Calculated properties

TASK predicts that oxygen vacancy with incorporated nitrogen near the interface between amorphous HfO2 and the amorphous In2O3 beneath it (5.4 Å into the amorphous HfO2 from interface 1) (remark: one site in one model; shallow levels aren't counted; the passivant doesn't stay bonded at the defect; the defect moves or rebonds away from this site; a nearby site is lower; a lower state of another sort isn't counted; includes a wider rearrangement of the stack; a more oxidized form may be more stable) has a stable charge state at the a-In2O3 VBM of 5 e.